Simulation summary

Q: What does DFT-PBEsol give for AgNi in P-3m1?
A: The mean density of states in a window of roughly ±0.2 eV centred on E_F is 1.109 states/eV per atom, the mean Fermi velocity ⟨v_F⟩ is 2.597 10⁵ m/s, the spin polarization near E_F is -66.61 % and the maximum spin magnetic moment on a single atom is 0.573 μ_B.

Task: estimate the r2SCAN+SOC result for MoPdSi2 in P4/mmm.
Answer: mean density of states in a window of roughly ±0.2 eV centred on E_F 0.506 states/eV per atom, mean Fermi velocity ⟨v_F⟩ 3.994 10⁵ m/s, Voigt–Reuss–Hill shear modulus 24.57 GPa, polycrystalline Young's modulus (Hill) 70.64 GPa, C11 248.3 GPa and C12 192.3 GPa

Task: estimate the PW91 result for ordered Hf0.5Zr0.5C in I41/amd.
Answer: mean density of states in a window of roughly ±0.2 eV centred on E_F 0.140 states/eV per atom

Task: estimate the DFT-r2SCAN result for CsCl-type PdMg in Pm-3m.
Answer: mean density of states in a window of roughly ±0.2 eV centred on E_F 0.410 states/eV per atom, Drude plasma energy ħω_p averaged over directions 7.793 eV and (ρλ)_avg over directions 8.056 10⁻¹⁶ Ω m²

Q: What does RPBE give for AlB2-type ScB2 in P6/mmm?
A: The mean density of states in a window of roughly ±0.2 eV centred on E_F is 0.302 states/eV per atom and the mean Fermi velocity ⟨v_F⟩ is 6.048 10⁵ m/s.

Task: estimate the DFT-PBEsol result for NaZnSb in P4/nmm (-1% (001) biaxial strain).
Answer: mean density of states in a window of roughly ±0.2 eV centred on E_F 0.092 states/eV per atom, Drude plasma energy ħω_p averaged over directions 1.604 eV, unscreened plasma energy in the basal plane 1.931 eV, intraband plasma frequency ω_p (E ∥ c) 0.512 eV, (ρλ)_avg over directions 97.64 10⁻¹⁶ Ω m² and ab-plane ρ × λ 71.46 10⁻¹⁶ Ω m²

Q: What does DFT-PBE give for HfTi2CN2 in P3m1?
A: The mean density of states in a window of roughly ±0.2 eV centred on E_F is 0.367 states/eV per atom.

Q: What does WC give for WRu2In in Fm-3m?
A: The mean density of states in a window of roughly ±0.2 eV centred on E_F is 1.193 states/eV per atom and the mean Fermi velocity ⟨v_F⟩ is 2.138 10⁵ m/s.

Task: estimate the DFT-PBEsol result for AlB2-type NbB2.
Answer: mean density of states in a window of roughly ±0.2 eV centred on E_F 0.338 states/eV per atom, mean Fermi velocity ⟨v_F⟩ 8.254 10⁵ m/s, Voigt–Reuss–Hill shear modulus 222.5 GPa, polycrystalline Young's modulus (Hill) 536.3 GPa, C11 627.7 GPa and C12 118.0 GPa
Experiment gives it a Young's modulus of 637 GPa (298 K).

Task: estimate the DFT (LDA) result for TaHf2N3 in P-6m2.
Answer: mean density of states in a window of roughly ±0.2 eV centred on E_F 0.567 states/eV per atom

Task: estimate the DFT-PBEsol result for ordered Ta0.75Nb0.25C in Cmmm.
Answer: mean density of states in a window of roughly ±0.2 eV centred on E_F 0.331 states/eV per atom, Voigt–Reuss–Hill shear modulus 225.2 GPa, polycrystalline Young's modulus (Hill) 553.1 GPa, Poisson's ratio (Hill) 0.228, polycrystalline longitudinal elastic wave velocity v_l 7.025 km s⁻¹ and v_t (polycrystal) 4.170 km s⁻¹

Task: estimate the PBE+rVV10L result for rock-salt SnSb.
Answer: mean density of states in a window of roughly ±0.2 eV centred on E_F 0.460 states/eV per atom, mean Fermi velocity ⟨v_F⟩ 13.29 10⁵ m/s, Voigt–Reuss–Hill shear modulus 26.40 GPa, polycrystalline Young's modulus (Hill) 68.35 GPa, C11 132.0 GPa and C12 17.19 GPa

Task: estimate the DFT-PBEsol result for HfZrTiN3 in I4mm.
Answer: mean density of states in a window of roughly ±0.2 eV centred on E_F 0.342 states/eV per atom, Voigt–Reuss–Hill shear modulus 167.6 GPa, polycrystalline Young's modulus (Hill) 417.5 GPa, C11 504.0 GPa, C12 222.4 GPa and C13 114.7 GPa

Task: estimate the DFT-PBEsol result for Ti2NbCN2 in I4mm (with the lattice vectors of Ti2VCN2).
Answer: mean density of states in a window of roughly ±0.2 eV centred on E_F 0.290 states/eV per atom, Drude plasma energy ħω_p averaged over directions 7.368 eV, unscreened plasma energy in the basal plane 8.357 eV, intraband plasma frequency ω_p (E ∥ c) 4.817 eV, (ρλ)_avg over directions 7.426 10⁻¹⁶ Ω m² and ab-plane ρ × λ 5.970 10⁻¹⁶ Ω m²

Task: estimate the DFT-r2SCAN result for α′-Ag3In (-1% (001) biaxial strain) (remark: doubtful).
Answer: mean density of states in a window of roughly ±0.2 eV centred on E_F 0.285 states/eV per atom

Q: What does DFT (LDA) give for L12 ScPd3 in Pm-3m?
A: The mean density of states in a window of roughly ±0.2 eV centred on E_F is 0.641 states/eV per atom and the mean Fermi velocity ⟨v_F⟩ is 3.746 10⁵ m/s.

Q: What does DFT-r2SCAN give for V3Ge in Pm-3n (with the lattice vectors of V3Sn)?
A: The mean density of states in a window of roughly ±0.2 eV centred on E_F is 1.338 states/eV per atom.

Task: estimate the DFT-r2SCAN result for CSi3 in P-4m2 (remark: doubtful).
Answer: mean density of states in a window of roughly ±0.2 eV centred on E_F 0.075 states/eV per atom

Q: What does SCAN give for A15 Ta3Au?
A: The mean density of states in a window of roughly ±0.2 eV centred on E_F is 1.341 states/eV per atom.

Task: estimate the DFT-r2SCAN result for LaAlGe in I41md (+3.6% biaxial strain in the (001) plane, other dimensions held).
Answer: mean density of states in a window of roughly ±0.2 eV centred on E_F 0.278 states/eV per atom, Drude plasma energy ħω_p averaged over directions 1.989 eV, unscreened plasma energy in the basal plane 2.136 eV, intraband plasma frequency ω_p (E ∥ c) 1.654 eV, (ρλ)_avg over directions 62.81 10⁻¹⁶ Ω m² and ab-plane ρ × λ 55.96 10⁻¹⁶ Ω m²

Q: What does DFT-r2SCAN give for TiGa3 in P4/mmm?
A: The mean density of states in a window of roughly ±0.2 eV centred on E_F is 0.599 states/eV per atom, the mean Fermi velocity ⟨v_F⟩ is 4.918 10⁵ m/s, the Drude plasma energy ħω_p averaged over directions is 5.416 eV, the unscreened plasma energy in the basal plane is 5.516 eV, the intraband plasma frequency ω_p (E ∥ c) is 5.211 eV and the (ρλ)_avg over directions is 10.02 10⁻¹⁶ Ω m².

Task: estimate the DFT-PBEsol result for Ti2NbAl5 in P4/mmm.
Answer: mean density of states in a window of roughly ±0.2 eV centred on E_F 0.463 states/eV per atom, Voigt–Reuss–Hill shear modulus 81.95 GPa, polycrystalline Young's modulus (Hill) 201.1 GPa, C11 194.0 GPa, C12 109.7 GPa and C13 69.94 GPa

Task: estimate the DFT-PBEsol result for HfWN2 in P-6m2.
Answer: mean density of states in a window of roughly ±0.2 eV centred on E_F 0.170 states/eV per atom, mean Fermi velocity ⟨v_F⟩ 2.804 10⁵ m/s, Voigt–Reuss–Hill shear modulus 208.7 GPa, polycrystalline Young's modulus (Hill) 514.4 GPa, C11 600.2 GPa and C12 191.6 GPa

Task: estimate the DFT (LDA) result for BaSn in Cmcm.
Answer: mean density of states in a window of roughly ±0.2 eV centred on E_F 0.387 states/eV per atom and mean Fermi velocity ⟨v_F⟩ 3.181 10⁵ m/s

Q: What does DFT-PBEsol give for NiCuAl2 in P4/mmm?
A: The mean density of states in a window of roughly ±0.2 eV centred on E_F is 0.238 states/eV per atom, the mean Fermi velocity ⟨v_F⟩ is 9.085 10⁵ m/s, the Voigt–Reuss–Hill shear modulus is 66.55 GPa, the polycrystalline Young's modulus (Hill) is 174.5 GPa, the C11 is 279.9 GPa and the C12 is 45.24 GPa.

Task: estimate the DFT-r2SCAN result for InPd in P-6m2.
Answer: mean density of states in a window of roughly ±0.2 eV centred on E_F 0.426 states/eV per atom, mean Fermi velocity ⟨v_F⟩ 8.134 10⁵ m/s, Drude plasma energy ħω_p averaged over directions 7.161 eV, unscreened plasma energy in the basal plane 6.527 eV, intraband plasma frequency ω_p (E ∥ c) 8.286 eV and (ρλ)_avg over directions 9.483 10⁻¹⁶ Ω m²

Q: What does optB88-vdW give for NiAs-type IrSn in P63/mmc (-1.6% (0001) biaxial strain)?
A: The mean density of states in a window of roughly ±0.2 eV centred on E_F is 0.408 states/eV per atom, the mean Fermi velocity ⟨v_F⟩ is 7.701 10⁵ m/s, the energy relative to the unstrained structure is 6.455 meV/atom and the avg. in-plane stress (+ = tension) is -3.334 GPa.

Q: What does DFT (LDA) give for L12 Pt3Sn in Pm-3m?
A: The mean density of states in a window of roughly ±0.2 eV centred on E_F is 0.297 states/eV per atom and the mean Fermi velocity ⟨v_F⟩ is 3.096 10⁵ m/s.

Task: estimate the DFT-PBE result for RuCuTi2 in P4/mmm.
Answer: mean density of states in a window of roughly ±0.2 eV centred on E_F 0.937 states/eV per atom and mean Fermi velocity ⟨v_F⟩ 2.731 10⁵ m/s

Q: What does DFT-PBE give for α-Pt2Si?
A: The mean density of states in a window of roughly ±0.2 eV centred on E_F is 0.253 states/eV per atom and the mean Fermi velocity ⟨v_F⟩ is 10.34 10⁵ m/s.

Task: estimate the DFT-PBE result for ZrTi2C3 in I4/mmm.
Answer: mean density of states in a window of roughly ±0.2 eV centred on E_F 0.139 states/eV per atom

Q: What does DFT-PBE give for B2 NiGa in Pm-3m (on the lattice of NiAl)?
A: The mean density of states in a window of roughly ±0.2 eV centred on E_F is 0.430 states/eV per atom, the mean Fermi velocity ⟨v_F⟩ is 7.021 10⁵ m/s and the maximum spin magnetic moment on a single atom is 0.000 μ_B.